Q: What does ωB97M-V/SMD//B3LYP-D4 with no outer waters give for aqueous [Sc(H2O)7]³⁺ (capped octahedral, singlet)?
A: The lowest Wiberg index between scandium and an aqua ligand is 0.33 and the largest Sc–O(water) Wiberg bond index is 0.38.